Calculated properties

At the HSE06 level, a Sr-on-Rb substitution in Rb2HgSnTe4 (space group I-42m) (1 in every 8 substituted) shows a theoretical width of the largest electronic gap close to E$_{F}$ of 1.079 eV and a theoretical energy of the lowest unoccupied state relative to the highest occupied state of 0.000 eV.
According to r2SCAN+SOC, a neutral Sb-on-Bi antisite in monoclinic BiSbAs$_{2}$ (space group #6) (32-atom cell) has a DOS within ~0.4 eV of E$_{F}$ of 0.146 states/eV per atom.